DFT results

Within optB88-vdW//rev-vdW-DF2, RhH(PF₃)₃* dissociation into RhH(PF₃)₂* and PF₃* on the Al/Rh-terminated RhAl(110) surface (remark: the same calculation in rev-vdW-DF2 missed its lab check) is found to have an energy barrier for the surface reaction from the adsorbed initial state of 0.71 eV. Within optB88-vdW//rev-vdW-DF2, SiHF(a) → SiF(a) + H(a) on the Si-terminated (111) face of NiSi₂ (remark: the same calculation in rev-vdW-DF2 missed its lab check) is found to have an energy barrier for the surface reaction from the adsorbed initial state of 0.50 eV.